Simulation summary

crystal & symmetry & system & functional & result \\
\hline
Ta5B2Ge & Fmmm & - & DFT (PBEsol) & density of states within about 0.4 eV of the Fermi energy 0.339 states/eV per atom \\
Ca5MgS6 & C2/m & (010) slab, 5.9 Å thick & r2SCAN+D4 & surface energy 1.1 J/m2 \\